bond scission in WCl$_6$* giving WCl$_5$* + Cl* on Si-terminated tetragonal WSi$_2$(112) after adsorption of an additional 14.5 Si atoms nm⁻² (slab area 1.24 × 10⁻¹⁴ cm² per cell) was studied in RPBE//rev-vdW-DF2 (remark: this method puts whole depositions too far uphill; the layer rearranges into a lower form than its reference; an adsorbed state may be short-lived; the surface itself rearranges; the search may have missed a lower arrangement of the layer), where its Δ$_r$E for separately adsorbed species equals -1.14 eV.

Within rev-vdW-DF2//r2SCAN+rVV10, the ligand transfer F* + Al(CH3)3 → CH3* + AlF(CH3)2, which hands CH3 to a top Hf atom (originally bonded to 5 F and 3 O; already with 1 CH3 in place of as many F) on fluorinated ($\bar{1}$11)-oriented slab of monoclinic HfO$_2$ with 18.3 × 10¹⁴ fluorine atoms per cm² (periodic surface cell, 1.31 nm² in area) (remark: not checked against measurements; a surface atom is also pulled from its site; the starting surface has a lower form; the surface is metastable, as it has a lower form) is found to have a reaction energy from the separated reactants to the adsorbed products, before desorption of -1.44 eV.

dissociation of adsorbed SiH$_2$Cl$_2$ into SiHCl$_2$* and H* on Si-terminated CoSi$_2$(111) bearing 1.8 PF$_3$ per nm² (slab area 1.12 × 10⁻¹⁴ cm² per cell) was studied in rev-vdW-DF2 (remark: not checked against measurements), where its Δ$_r$E for separately adsorbed species equals -0.86 eV.

Within rev-vdW-DF2//r2SCAN+rVV10, the reaction F* + H* → HF (ligand's removal by adsorbed hydrogen; following HF → F* + H*) on clean tungsten (110) surface (slab model with a 1.13 nm² lateral cell) (remark: not checked against measurements) is found to have a reaction energy to the separated products of 1.89 eV, a reaction energy to the adsorbed products, before desorption of 1.59 eV and a product desorption energy of 0.30 eV.

the reaction HN(CH3)2* → N(CH3)2* + H* on Al-terminated γ-TiAl(110) precovered with 17.5 Al per nm² (1.37 nm² cell) was studied in RPBE//rev-vdW-DF2 (remark: not checked against measurements), where its Δ$_r$E for separately adsorbed species equals -0.14 eV.

the reaction SiH2Cl2* → SiH2Cl* + Cl* on Si-terminated TaSi2(10-12) precovered with 7.9 Br per nm² (1.53 nm² cell) was studied in rev-vdW-DF2 (remark: not checked against measurements; the surface itself rearranges; an adsorbed state may be short-lived; it may split as it lands; the layer rearranges into a lower form than its reference; the layer rearranges into a higher form than its reference, and a lower one may exist; the layer has a lower arrangement that the search missed; may include a further rebuilding of the surface), where its Δ$_r$E for separately adsorbed species equals 0.88 eV.

Within r2SCAN+rVV10//rev-vdW-DF2, the reaction Hf(NH2)CpCl* → Hf(NH2)(Cp)* + Cl* on Hf/N-terminated HfN(100) (remark: this method puts whole depositions too far uphill) is found to have a Δ$_r$E for separately adsorbed species of 0.01 eV.

Within r2SCAN+rVV10//rev-vdW-DF2, the reaction Rh(MeCp)(chd)* + O* → Rh(chd)* + cyclo[C(CH3)(O)CHCHCHCH]* on Rh(100) (chd: 1,3-cyclohexadiene) (remark: this method puts whole depositions too far uphill; an adsorbed state has a lower form, perhaps behind a barrier) is found to have a Δ$_r$E for separately adsorbed species of -2.41 eV.

the elementary step CH$_2$C(O)O* + * → CHC(O)O* + H* on Ir(100) was studied in RPBE//rev-vdW-DF2 (remark: not checked against measurements), where its Δ$_r$E for separately adsorbed species equals -0.34 eV.

Within r2SCAN+rVV10, the reaction O-H* + ZrCp(NMe2)3 → O-Zr(C5H5)(NMe2)2* + HNMe2 (first ligand exchange) on OH-terminated anatase TiO$_2$(001) with 4.7 terminal OH groups per nm² (slab model with a 1.28 nm² lateral cell) (remark: not checked against measurements) is found to have an energy of the separated products relative to the separated reactants of -1.43 eV, an E(separated products, best site found) − E(separated reactants) of -1.87 eV, a reaction energy from separated reactants to adsorbed products, before desorption of -1.74 eV and a product desorption energy of 0.31 eV.

the reaction Ta((CH3)3CN)(N(CH3)2)2(NH2)* → Ta((CH3)3CN)(HN(CH3)2)(N(CH3)2)(NH)* on N-terminated ε-TaN(10-11) was studied in r2SCAN+rVV10//rev-vdW-DF2 (remark: this method puts whole depositions too far uphill), where its Δ$_r$E for separately adsorbed species equals 0.08 eV.

the reaction ZnI* → Zn* + I* on Cu(111) was studied in rev-vdW-DF2 (remark: this method puts whole depositions too far uphill; an adsorbate has partly split), where its Δ$_r$E for separately adsorbed species equals -0.09 eV.

The ligand transfer F* + Ga(NMe2)3 → NMe2* + GaF(NMe2)2, which hands NMe2 to the added Al atom (originally bonded to 5 F) on α-AlF3(01-12) with one added AlF3 unit (1.92 nm² cell) was studied in ωB97M-V//r2SCAN+rVV10 (remark: not checked against measurements; the product has a lower form), where its ΔE (separated reactants → separated products) equals 0.68 eV and its E$_{des}$ of the gaseous product equals 2.92 eV.

Within r2SCAN+rVV10//rev-vdW-DF2, the reaction Ni(CH2CHCH2)(Cp)* → Ni(CH2CHCH)(Cp)* + H* on Ni/Si-terminated NiSi(010) (axes b < a < c) (remark: this method puts whole depositions too far uphill; an adsorbate's ring lies on the surface, and has nearly left its metal) is found to have a Δ$_r$E for separately adsorbed species of -0.80 eV.

the surface step NH$_3$* + I* → NH$_2$* + HI* on the Si/Ti-terminated (0001) face of Ti$_5$Si$_3$ was studied in RPBE//rev-vdW-DF2 (remark: not checked against measurements; the program warned about an electronic state), where its Δ$_r$E for separately adsorbed species equals 2.00 eV.

The reaction Me* → CH2* + H* (ligand's decomposition on a metal; following CH4 → Me* + H) on clean aluminum (111) surface (slab model with a 1.10 nm² lateral cell) was studied in r2SCAN+rVV10 (remark: not checked against measurements), where its reaction energy ΔE equals 0.87 eV.

Within r2SCAN+rVV10//rev-vdW-DF2, the step AlH$_2$* + CuCl* → AlH$_2$Cl* + Cu* on the η2-CuAl(001) surface terminated by Al/Cu (setting b < c < a) (remark: this method puts whole depositions too far uphill) is found to have a Δ$_r$E for separately adsorbed species of 0.32 eV.

cleavage of Al(CH$_3$)$_2$ClI* into Al(CH$_3$)$_2$I* + Cl* on a D0₂₃ ZrAl$_3$(110) slab terminated by Al was studied in r2SCAN+rVV10//rev-vdW-DF2 (remark: this method puts whole depositions too far uphill), where its Δ$_r$E for separately adsorbed species equals -0.39 eV.

Within HSE06-D3(BJ)//r2SCAN+rVV10, the etch step (*Si)2CF2 + F(g) → (*Si)CF3 + *Si• (F• breaking the C-Si back bond, from the C side; once the site has reacted with 1 F2; C in place of the reacting Si atom) on Si(100)-(2×1) surface with every surface dimer terminated by one F per atom (periodic surface cell, 1.18 nm² in area) (remark: not checked against measurements; its electronic state is in doubt) is found to have an E(product) − E(separated reactants) of -2.70 eV.

the reaction Zr(CH3)2Cp2* → Zr(cyclo[CCHCHCHCH])(CH3)2(Cp)* + H* on Si-terminated ZrSi2(021) (axes c < a < b) was studied in r2SCAN+rVV10//rev-vdW-DF2 (remark: this method puts whole depositions too far uphill), where its Δ$_r$E for separately adsorbed species equals -0.83 eV.

the reaction CH3CH2CH2CH2* → CH3CH2CH2CH* + H* on Mo/Si-terminated tetragonal MoSi2(110) was studied in r2SCAN+rVV10//rev-vdW-DF2 (remark: not checked against measurements), where its Δ$_r$E for separately adsorbed species equals -0.08 eV.

Within r2SCAN+rVV10, the reaction O-AlMe(OiPr)* + NH2 → O-AlMe(OCMe2)* + NH3 (hydrogen abstraction by a radical; following O-H* + AlMe2(OiPr) → O-AlMe(OiPr)* + CH4; the grafted Al is bonded to one O and one OH of the surface) on α-cristobalite SiO2(101) with 4.9 single silanols per nm² (1.63 nm² cell) (remark: not checked against measurements) is found to have a reaction energy at the best site found, after byproduct desorption and relative to the separated reactants of -0.69 eV.

Within PBE0-D3(BJ) on r2SCAN+rVV10 geometries, the reaction Si-H + H2 → Si-H + H2 of one molecule with one Si-H bond in amorphous silicon nitride with excess silicon and 13 at.% incorporated H (SiN:H, simulated as Si$_{52}$N$_{56}$H$_{16}$) (attack at Si bearing 1 H and 3 N, leaving H attached to 1 Si, one 1.48 Å bond chosen as representative) (remark: the same calculation in r2SCAN+rVV10 missed its lab check on reaction energies; the glass is a bond-switching model; an exchange, so it measures only a rearrangement of the glass) is found to have a ΔE$_r$ (free gas + empty glass → reacted glass + free gaseous byproduct, < 0 if favorable) of 0.00 eV.

Within RPBE//rev-vdW-DF2, the reaction Al(N(CH3)2)2(iPr-amd)* → Al(N(CH3)2)(iPr-amd)* + N(CH3)2* on Al-terminated Ni2Al3(10-11) (iPr-amd: N,N'-diisopropylacetamidinate) (remark: this method puts whole depositions too far uphill) is found to have a Δ$_r$E for separately adsorbed species of -0.56 eV.

Within rev-vdW-DF2 on r2SCAN+rVV10 geometries, the reaction Si-C + CH3OH → Si-OCH3 + H-C of one molecule with one Si-C bond in amorphous SiOCN with 11 at.% H (Si$_{40}$O$_{40}$N$_{18}$C$_{10}$H$_{14}$ model) (for one 1.91 Å bond picked to give a low-energy transition state, where C bonded to 4 Si (at 106°, 107° and 122° to the bond) is displaced from Si bonded to 1 O and 3 C) (remark: the same calculation in r2SCAN+rVV10 missed its lab check on reaction energies; the glass is a bond-switching model) is found to have a ΔE$_{rxn}$ (vs. free molecule + empty glass, negative = favourable) of 0.34 eV.

Within optB88-vdW//rev-vdW-DF2, HCOOH(ads) → HCO(ads) + OH(ads) on Cp-precovered Ru(10$\bar{1}$5) (1.8 (Cp) per nm²) (slab area 1.69 × 10⁻¹⁴ cm² per cell) (remark: not checked against measurements) is found to have a Δ$_r$E for separately adsorbed species of -1.01 eV.

the CHCN* fragmentation step giving CH* + CN* on a RuAl(110) slab with an Al/Ru mixed termination was studied in r2SCAN+rVV10//rev-vdW-DF2 (remark: not checked against measurements; the slab's lower magnetic state isn't used), where its Δ$_r$E for separately adsorbed species equals -1.00 eV.

Within r2SCAN+rVV10, the reaction O-H* + O-Zr(NEtMe)3* → (O)2Zr(NEtMe)2* + HNEtMe (later ligand exchange; following O-H* + Zr(NEtMe)4 → O-Zr(NEtMe)3* + HNEtMe; the grafted Zr is bonded to one O and two OH of the surface) on hydroxylated α-Al$_2$O$_3$(0001), with 15.3 bridging OH per nm² (simulation box cross-sectional area: 1.37 nm2) (remark: not checked against measurements) is found to have a reaction energy to the separated products of 0.75 eV, a reaction energy to the separated products, at the best site found of 0.22 eV, a reaction energy to the adsorbed products, before desorption of -0.24 eV and a gaseous product desorption energy of 0.99 eV.

The etch step *GaF3 + *O + HF(g) + H2O(g) → *GaF3-F + *O-H + H2O(g) (HF splitting its H-F bond over GaF3 and O, with H2O as the proton's relay) on fluorinated β-Ga2O3(010), with 2.9 terminal F and 8.7 bridging F per nm² (1.37 nm² cell) was studied in HSE06-D3(BJ)//r2SCAN+rVV10 (remark: not checked against measurements; the product is barely a minimum; the surface is metastable, as it has a lower form), where its reaction energy from separated reactants to adsorbed products equals -1.60 eV and its desorption energy of the gas-phase product equals 0.80 eV.

the reaction Si3H8* → SiH3SiHSiH3* + H* on Ru/Si-terminated CsCl-type RuSi(110) precovered with 6.2 CO per nm² (0.97 nm² cell) was studied in RPBE//rev-vdW-DF2 (remark: not checked against measurements; it may split as it lands; an adsorbed state may be short-lived), where its Δ$_r$E for separately adsorbed species equals 0.26 eV.

Within r2SCAN+rVV10, the reaction Si-Si + H2 → Si-H + H-Si of one molecule with one Si-Si bond in a-SiO_x with x = 1.75 (simulation cell: Si$_{40}$O$_{70}$) (at a 2.37 Å bond chosen for low transition-state and product energies, attacked Si: 3 O + 1 Si, leaving Si: 3 O + 1 Si at 107°, 110° and 112° to the bond) (remark: this method missed its lab check on reaction energies; the glass is a bond-switching model) is found to have a ΔE$_{rxn}$ (vs. free molecule + empty glass, negative = favourable) of -0.14 eV.

Within RPBE//rev-vdW-DF2, the reaction CCCHC(CF2)O* → CCCHC(CF)O* + F* on Al/Cu-terminated θ-CuAl2(101) (remark: not checked against measurements) is found to have a Δ$_r$E for separately adsorbed species of -1.38 eV.